4H-polytype SiC, (0001) surface with bilayer steps, remaining dangling bonds terminated by H, reaction H(g) + F* → HF(g) (abstraction by a radical) at a surface C atom at a step's edge, a neighbouring C bears H, 2.62 nm² cell by RPBE//r2SCAN+rVV10 (remark: not checked against measurements) → adsorption energy of the reactant before it reacts (negative values mean binding) 0.09 eV, E(separated products) − E(separated reactants) -2.01 eV, pre-desorption reaction energy, from separated reactants to adsorbed products -2.00 eV, E_des (product) -0.01 eV
Si(111), with one F on each top Si atom, etch step (*Si)3Si• + CH3Cl(g) → (*Si)3SiCl + CH3(g) (the dangling bond taking Cl from CH3Cl), 1.15 nm² cell by rev-vdW-DF2//r2SCAN+rVV10 (remark: not checked against measurements) → ΔE_ads before reaction (negative if bound) -0.33 eV, energy of reaction between the separated reactants and the separated products -0.33 eV, energy of the adsorbed product state with respect to the separated reactants -0.43 eV, reaction energy of the product desorption step 0.10 eV
Ru(0001) at zero adsorbate coverage, etch step SF6(g) → 3 F (each on 1 Ru) + SF3 (near the surface, with no covalent bond to it), where the SF3 is held as a cation (SF6 breaking its S-F bond), 1.01 nm² cell by RPBE//r2SCAN+rVV10 (remark: not checked against measurements) → ΔE_ads before reaction (negative if bound) 0.22 eV, energy of the product relative to the separated reactants -1.92 eV
chlorine-passivated silicon (001) 2×1 surface with one buried Ge atom just under the reaction site, reaction GeH4(g) + Cl* → H* + GeH3Cl(g) (exchange with a surface group; the two bonds swap partners) at a surface Si atom, 2.36 nm² cell by RPBE//r2SCAN+rVV10 (remark: not checked against measurements) → adsorption energy of the reactant before it reacts (negative values mean binding) 0.12 eV, E(separated products) − E(separated reactants) 0.05 eV, pre-desorption reaction energy, from separated reactants to adsorbed products 1.05 eV, E_des (product) -1.00 eV
α-cristobalite SiO2(101) with 4.9 single silanols per nm², reaction O-ZrCl3* + NH3 → O-ZrCl2(NH2)* + HCl (co-reactant's ligand exchange; following O-H* + ZrCl4 → O-ZrCl3* + HCl; the grafted Zr is bonded to one O and one OH of the surface), 1.63 nm² cell by HSE06-D3(BJ)//r2SCAN+rVV10 (remark: not checked against measurements) → adsorption energy of the reactant before it reacts (negative values mean binding) -1.18 eV, E(separated products) − E(separated reactants) 0.95 eV, energy of the separated products relative to the separated reactants, at the best site found 0.87 eV, pre-desorption reaction energy, from separated reactants to adsorbed products 0.65 eV, E_des (product) 0.30 eV
clean GaN (10-10), reaction C3H8(g) → CH(CH3)2* + H* (dissociative adsorption; CH(CH3)2 goes to the Ga atom and H to the N atom) at two bonded surface atoms (bare Ga and bare N), 1.32 nm² cell by RPBE//r2SCAN+rVV10 (remark: not checked against measurements) → adsorption energy of the reactant before it reacts (negative values mean binding) 0.29 eV, E(product) − E(separated reactants) -0.84 eV
clean α-MoO3(010), etch step ClF3(g) → ClF2 (on 1 O) + F (on 1 Mo) (ClF3 breaking its Cl-F bond), 1.29 nm² cell by rev-vdW-DF2//r2SCAN+rVV10 (remark: not checked against measurements; the slab may be too thin) → ΔE_ads before reaction (negative if bound) -0.25 eV, energy of the product relative to the separated reactants 0.18 eV
fluorinated anatase TiO2(101), with 10.3 F per nm², ligand transfer F* + SiCl2(CH3)2 → Cl* + SiFCl(CH3)2, which hands Cl to a top Ti atom (originally bonded to 4 O and 2 F), 1.16 nm² cell by r2SCAN+rVV10 (remark: not checked against measurements) → ΔE_ads before reaction (negative if bound) -0.37 eV, energy of reaction between the separated reactants and the separated products -0.26 eV, energy of the adsorbed product state with respect to the separated reactants 0.12 eV
2×1 reconstruction of the clean Ge(001) surface, reaction SbH3(g) → SbH2* + H* (dissociative adsorption) at neighbouring atoms of two dimers in one row (bare Ge and bare Ge), 2.56 nm² cell by r2SCAN+rVV10 (remark: not checked against measurements) → adsorption energy of the reactant before it reacts (negative values mean binding) -0.83 eV, E(product) − E(separated reactants) -1.75 eV
hydroxylated bixbyite In2O3(111), with 3.4 bridging OH per nm², reaction O-H* + ZnMe2 → O-ZnMe* + CH4 (first ligand exchange), 1.78 nm² cell by HSE06-D3(BJ)//r2SCAN+rVV10 (remark: not checked against measurements) → adsorption energy of the reactant before it reacts (negative values mean binding) -1.06 eV, E(separated products) − E(separated reactants) -0.83 eV, energy of the separated products relative to the separated reactants, at the best site found -1.47 eV, pre-desorption reaction energy, from separated reactants to adsorbed products -1.12 eV, E_des (product) 0.29 eV
(0001)-oriented beta-Si3N4 with surface concentrations of 6.0 NH2/nm2 and 6.0 NH/nm2, reaction N-H* + SiH2(NHtBu)2 → N-SiH(NHtBu)2* + H2 (first ligand exchange), 1.50 nm² cell by HSE06-D3(BJ)//r2SCAN+rVV10 (remark: not checked against measurements) → ΔE_ads of the pre-reaction complex (negative when bound) -0.70 eV, net energy change from isolated reactants to isolated products -1.14 eV, pre-desorption reaction energy E_rxn (vs. separated reactants) -1.23 eV, energy cost of releasing the product molecule from the surface into the gas phase 0.09 eV
(2×1)-O/Mo(110) with 1/2 ML of O at 3-fold sites, reaction H2S → SH* + H* (dissociative adsorption), 1.12 nm² cell by rev-vdW-DF2//r2SCAN+rVV10 (remark: not checked against measurements) → adsorption energy of the reactant before it reacts (negative values mean binding) -0.73 eV, E(product) − E(separated reactants) -1.20 eV, E_rxn at the most stable site found (product vs. separated reactants) -1.84 eV
AlN(10-10) with all outermost Al and N atoms singly capped by F and H respectively, etch step *NH + HBr(g) → Br (on 1 Al) + *NH-H (HBr splitting its H-Br bond), 0.93 nm² cell by RPBE//r2SCAN+rVV10 (remark: not checked against measurements) → ΔE_ads prior to reaction (< 0 when bound) 0.03 eV, energy change on forming the product from the separated reactants 2.40 eV
clean GaAs(110), reaction SiH4(g) → SiH3* + H* (dissociative adsorption; SiH3 goes to the As atom and H to the Ga atom) at two top atoms that surface each other across a trough (bare Ga and bare As), 1.35 nm² cell by ωB97M-V//r2SCAN+rVV10 (remark: not checked against measurements) → adsorption energy of the reactant before it reacts (negative values mean binding) -0.38 eV, E(product) − E(separated reactants) -0.28 eV
NiCl2(10-14) facet, ligand transfer Cl* + Al(CH3)3 → CH3* + AlCl(CH3)2, which hands CH3 to a top Ni atom (originally bonded to 5 Cl), 1.44 nm² cell by RPBE//r2SCAN+rVV10 (remark: not checked against measurements) → ΔE_ads before reaction (negative if bound) 0.06 eV, reaction energy with the surface in its lowest-energy configuration found, separated reactants to separated products 0.52 eV
bare wurtzite ZnO(10-10), ligand transfer O* + MoF6 → O-MoF5* + F*, which hands F to a top Zn atom (originally bonded to 3 O), 1.34 nm² cell by RPBE//r2SCAN+rVV10 (remark: not checked against measurements) → ΔE_ads before reaction (negative if bound) -0.65 eV, energy of the product relative to the separated reactants -0.80 eV
hydroxylated α-Al2O3(0001), with 15.3 bridging OH per nm², reaction O-SiMe3* + NH3 → O-H* + SiMe3(NH2) (inhibitor's displacement; following O-H* + SiMe3(NMe2) → O-SiMe3* + HNMe2; the grafted Si is bonded to one O of the surface), 1.37 nm² cell by rev-vdW-DF2//r2SCAN+rVV10 (remark: not checked against measurements) → adsorption energy of the reactant before it reacts (negative values mean binding) -0.47 eV, E(separated products) − E(separated reactants) 0.51 eV, pre-desorption reaction energy, from separated reactants to adsorbed products -0.20 eV, E_des (product) 0.71 eV
clean (-111)-oriented slab of monoclinic HfO2, etch step ClF3(g) → ClF (on 1 O) + 2 F (each on 1 Hf) (ClF3 breaking its Cl-F bond), 1.31 nm² cell by ωB97M-V//r2SCAN+rVV10 (remark: not checked against measurements) → ΔE_ads before reaction (negative if bound) -0.88 eV, energy of the product relative to the separated reactants -4.00 eV